{"compound": "substitutional N on an O site near the amorphous SiO2/amorphous InGaZnO4 interface", "system": "1.3 Å into the amorphous InGaZnO4 from interface 1, at a site bonded to 1 Ga + 2 In, Fermi level at the VBM of amorphous InGaZnO4, against N2 molecules and O2 molecules", "method": "HISS", "remark": "one site in one model; includes a wider rearrangement of the stack; not converged with the cell's size; not checked against measurements", "ΔEf, charge state +3 [eV]": -1.73, "ΔEf, charge state +2 [eV]": 0.79}
{"compound": "CH3O* on F-precovered Ir(211), 12.8 F nm⁻²", "system": "1.09 nm² cell", "method": "r2SCAN+rVV10//rev-vdW-DF2", "remark": "the same calculation in rev-vdW-DF2 missed its lab check on clean surfaces; the layer rearranges into a higher form than its reference, and a lower one may exist", "formation energy referenced to gas-phase CH4, H2O and H2 [eV]": 0.92, "adsorption energy difference from the bare surface (positive if weaker) [eV]": 0.71}
{"compound": "C2H5 on Ru(0001) with 2.9 preadsorbed CH2CHCH2 per nm²", "system": "1.02 nm² cell", "method": "r2SCAN+rVV10//rev-vdW-DF2", "remark": "the same calculation in rev-vdW-DF2 missed its lab check on clean surfaces", "E_f (vs. CH4(g), H2(g)) [eV]": 0.96, "adsorption energy difference from the bare surface (positive if weaker) [eV]": 0.25}
{"compound": "SiH3 on Mo(321) with 3.0 preadsorbed (CH3)3CN per nm²", "system": "1.67 nm² cell", "method": "optB88-vdW//rev-vdW-DF2", "remark": "the same calculation in rev-vdW-DF2 missed its lab check on clean surfaces; the layer has a lower arrangement that the search missed; the search may have missed a lower arrangement of the layer", "E_f (vs. SiH4(g), H2(g)) [eV]": -2.40}
{"compound": "O interstitial in an amorphous In-Ga mixed oxide (In:Ga = 3:1 by moles of metal)", "system": "at a site where it rests at charge 0 as a peroxide ion, with O bonded to In at 2.09 Å, In at 2.23 Å, and O bonded to In at 2.20 Å, In at 2.22 Å, Fermi level at the conduction band minimum, against ½O2", "method": "HSE06 (relaxed in HSE06)", "remark": "a learned potential made the glass; not checked against measurements, and a related check on crystals missed; one site in one model", "ΔEf (charge -2) [eV]": -0.22}
{"compound": "SiHI2 adsorbed on Si-terminated MnP-type RhSi(011) (axes b < a < c) precovered with 10.1 F per nm²", "system": "1.58 nm² cell", "method": "r2SCAN+rVV10//rev-vdW-DF2", "remark": "the same calculation in rev-vdW-DF2 missed its lab check on clean surfaces; the surface itself rearranges; the layer rearranges into a lower form than its reference; the layer has a lower arrangement that the search missed; may include a further rebuilding of the surface", "formation energy referenced to gas-phase HI, SiH4 and H2 [eV]": -3.79}
{"compound": "chlorine interstitial defect in amorphous In-Ga-Zn oxide of metal composition In:Ga:Zn = 1:2:1", "system": "at a site where it rests at charge -1 as a chloride ion, with Cl bonded to Zn at 2.27 Å, Zn at 2.57 Å, Fermi level at the conduction band minimum, against ½Cl2", "method": "DD-PBE0", "remark": "a learned potential made the glass; not checked against measurements; one site in one model", "ΔEf (charge -1) [eV]": -1.14}
{"compound": "CHCHCHCH adsorbed on Hf/N-terminated HfN(100)", "method": "r2SCAN+rVV10//rev-vdW-DF2", "remark": "the same calculation in rev-vdW-DF2 missed its lab check", "E_f (vs. CH4(g), H2(g)) [eV]": 4.18}
{"compound": "F on O's site in amorphous In-Zn oxide (In:Zn = 1:3)", "system": "at an O site originally bonded to Zn at 1.95 Å, Zn at 2.00 Å, Zn at 2.03 Å, In at 2.05 Å, Fermi level at the conduction band minimum, against ½F2 and ½O2", "method": "HISS", "remark": "a learned potential made the glass; not checked against measurements; one site in one model; includes a lasting rearrangement of the glass", "ΔEf (charge +1) [eV]": -0.90}
{"compound": "Al(Me-amd) adsorbed on Al/Cu-terminated θ-CuAl2(101)", "system": "Me-amd: N,N'-dimethylacetamidinate", "method": "optB88-vdW//rev-vdW-DF2", "remark": "the same calculation in rev-vdW-DF2 missed its lab check", "reaction energy to form it from solid aluminum and gaseous CH4, NH3 and H2 [eV]": 2.53}
{"compound": "Co(CH3CH(CH3)NC(CH2)NCH(CH3)CH3) adsorbed at the Co/Si-terminated (110) face of CoSi2", "method": "optB88-vdW//rev-vdW-DF2", "remark": "the same calculation in rev-vdW-DF2 missed its lab check", "reaction energy to form it from solid cobalt and gaseous CH4, NH3 and H2 [eV]": 4.96}
{"compound": "an N vacancy near the interface of Si4O5N2 on Si(001)", "system": "3.0 Å into the amorphous Si4O5N2 from interface 2, at a site bonded to 3 Si, Fermi level at the VBM of Si, against N2 molecules", "method": "r²SCAN", "remark": "one site in one model; the defect moves or rebonds away from this site; its rebonding leaves an atom further out short of a bond; not checked against measurements", "ΔEf, charge state 0 [eV]": 3.43, "ΔEf, charge state -1 [eV]": 3.80}
{"compound": "F interstitial in an amorphous In-Zn mixed oxide (In:Zn = 1:2 by moles of metal)", "system": "at a site where it rests at charge -1 as a fluoride ion, with F bonded to Zn at 1.90 Å, In at 2.44 Å, Fermi level at the conduction band minimum, against ½F2", "method": "DD-PBE0", "remark": "a learned potential made the glass; not checked against measurements; one site in one model; includes a lasting rearrangement of the glass", "ΔEf (charge -1) [eV]": -3.19}
{"compound": "O interstitial at SiO2/4H-SiC interfaces on the two polar faces", "system": "2.0 Å into the amorphous SiO2 from interface 2, the C face, (000-1), of 4H-SiC against SiO2, bonded to 1 O + 1 Si at charge 0, bonded to 2 Si at charge -2, Fermi level at the VBM of 4H-SiC, against O2 molecules", "method": "HSE", "remark": "one site in one model; not checked against measurements", "ΔEf, charge state 0 [eV]": 1.41}
{"compound": "OH on Me-amd-precovered Rh(111) (2.5 Me-amd/nm²)", "system": "1.57 nm² cell, Me-amd: N,N'-dimethylacetamidinate", "method": "rev-vdW-DF2", "remark": "this method missed its lab check on clean surfaces", "E_f (vs. H2O(g), H2(g)) [eV]": -0.06}
{"compound": "H interstitial near the SiO2/GaN(1-100) interface", "system": "1.3 Å into the GaN from interface 2, bonded to 1 N at charge +1, bonded to 3 Ga at charge -1, Fermi level at the VBM of GaN, against H2 molecules", "method": "HISS", "remark": "one site in one model; its depth differs with its charge; not checked against measurements", "ΔEf, charge state -1 [eV]": 5.51}
{"compound": "cyclo[C(CH3)CH2CH2CHCH] adsorbed on Si-terminated ZrSi2(021) (axes c < a < b)", "method": "optB88-vdW//rev-vdW-DF2", "remark": "the same calculation in rev-vdW-DF2 missed its lab check", "E_f (vs. CH4(g), H2(g)) [eV]": 4.50}
{"compound": "O interstitial near the amorphous ZrO2/amorphous Al2O3 interface", "system": "0.2 Å into the amorphous Al2O3 from interface 2, bonded to 1 Al + 1 O + 2 Zr at charge 0, bonded to 2 Al + 1 Zr at charge -2, Fermi level at the VBM of amorphous ZrO2, against O2 molecules", "method": "HISS", "remark": "one site in one model; not checked against measurements", "ΔEf, charge state 0 [eV]": 0.70, "ΔEf, charge state -1 [eV]": 3.71}
{"compound": "interstitial H near the interface of amorphous SiO2 on monolayer MoS2", "system": "0.4 Å into the monolayer MoS2 from interface 2, bonded to 1 O at charge +1, bonded to 1 S at charge -1, Fermi level at the VBM of monolayer MoS2, against H2 molecules", "method": "r2SCAN+rVV10", "remark": "one site in one model; not checked against measurements", "ΔEf, charge state 0 [eV]": 1.53, "ΔEf, charge state -1 [eV]": 3.09}
{"compound": "near-interfacial O vacancy in the Al2O3/GaAs(001) heterostructure (As-terminated substrate)", "system": "4.0 Å into the amorphous Al2O3 from interface 1, the upper As-terminated (001) face of GaAs against Al2O3, at a site bonded to 3 Al, Fermi level at the VBM of GaAs, against O2 molecules", "method": "HISS", "remark": "one site in one model; not converged with the cell's size; a lower structure may be missing; not checked against measurements", "ΔEf, charge state +2 [eV]": 4.74}
{"compound": "SiH3SiH2 on PF3-covered, Si-terminated Mo3Si(110) (PF3 coverage 3.7 nm⁻²)", "system": "1.35 nm² cell", "method": "RPBE//rev-vdW-DF2", "remark": "the same calculation in rev-vdW-DF2 missed its lab check on clean surfaces; the layer rearranges into a higher form than its reference, and a lower one may exist", "E_f (vs. SiH4(g), H2(g)) [eV]": 0.15}
{"compound": "H interstitial near the Al2O3/In0.5Ga0.5As(110) interface", "system": "0.3 Å into the amorphous Al2O3 from interface 2, the lower (110) face of In0.5Ga0.5As against Al2O3, bonded to 1 As at charge +1, bonded to 1 As at charge -1, Fermi level at the VBM of In0.5Ga0.5As, against H2 molecules", "method": "HSE", "remark": "one site in one model; includes a wider rearrangement of the stack; not checked against measurements", "ΔEf, charge state -1 [eV]": 1.14}
{"compound": "Al(N(CH3)2)(Me-amd) adsorbed on Al-terminated Ni2Al3(10-11)", "system": "Me-amd: N,N'-dimethylacetamidinate", "method": "rev-vdW-DF2", "remark": "this method missed its lab check", "reaction energy to form it from solid aluminum and gaseous CH4, NH3 and H2 [eV]": 2.83}
{"compound": "CH3CHCH(ads) on NiAl(100) with Al termination", "method": "optB88-vdW//rev-vdW-DF2", "remark": "the same calculation in rev-vdW-DF2 missed its lab check", "E_f (vs. CH4(g), H2(g)) [eV]": 1.65}
{"compound": "ring fragment cyclo[CH2CH2CH2CH2CH] on Al-terminated D0_23-ZrAl3(110)", "method": "rev-vdW-DF2", "remark": "this method missed its lab check", "E_f (vs. CH4(g), H2(g)) [eV]": 3.52}
{"compound": "V_O defect in the interface region of a-Y2O3 on a-SiO2", "system": "1.7 Å into the amorphous Y2O3 from interface 1, at a site bonded to 4 Y, Fermi level at the VBM of amorphous Y2O3, against O2 molecules", "method": "HSE", "remark": "one site in one model; not converged with the cell's size; a lower structure may be missing; not checked against measurements", "ΔEf, charge state +2 [eV]": -2.02}
{"compound": "interstitial N near the interface of HfO2/SiO2 on Si(001) (model 2)", "system": "0.3 Å into the amorphous SiO2 from interface 3, the second interface of SiO2 with HfO2, bonded to 1 Hf + 1 O + 1 Si at charge 0, bonded to 1 O + 2 Si at charge -1, Fermi level at the VBM of Si, against N2 molecules", "method": "HISS", "remark": "one site in one model; not checked against measurements", "ΔEf, charge state 0 [eV]": 3.39}
{"compound": "CH3C(CH2)(CH3)NH2 on Co(0001)", "method": "RPBE//rev-vdW-DF2", "remark": "the same calculation in rev-vdW-DF2 missed its lab check", "formation energy referenced to gas-phase CH4, NH3 and H2 [eV]": 4.15}
{"compound": "Ru(CH3C(O)CHC(CH2)O)(acac)(CO)2 adsorbed on Al/Ru-terminated RuAl(110)", "system": "acac: acetylacetonate", "method": "rev-vdW-DF2", "remark": "this method missed its lab check", "reaction energy to form it from solid ruthenium and gaseous CH4, H2O and H2 [eV]": 10.76}
{"compound": "Al(CH3)(ads) on (Al,Rh)-terminated RhAl(110) with preadsorbed Al (9.9 nm⁻²)", "system": "1.01 nm² cell", "method": "rev-vdW-DF2", "remark": "this method missed its lab check on clean surfaces", "formation energy referenced to solid Al and gas-phase CH4 and H2 [eV]": -0.39, "adsorption energy difference from the bare surface (positive if weaker) [eV]": 0.56}
{"compound": "Si(CH3)2(OC(CH3)(CHC(CH3)(O))) adsorbed on Pt(111)", "method": "r2SCAN+rVV10//rev-vdW-DF2", "remark": "the same calculation in rev-vdW-DF2 missed its lab check", "reaction energy of formation from gaseous CH4, H2O, SiH4 and H2 [eV]": 2.72}
{"compound": "SiHI2 adsorbate on delta-Ni2Si(100) indexed with b < a < c, Ni termination, precovered with CO at 5.7 nm⁻²", "system": "1.05 nm² cell", "method": "RPBE//rev-vdW-DF2", "remark": "the same calculation in rev-vdW-DF2 missed its lab check on clean surfaces; the layer rearranges into a higher form than its reference, and a lower one may exist", "formation energy referenced to gas-phase HI, SiH4 and H2 [eV]": -1.45}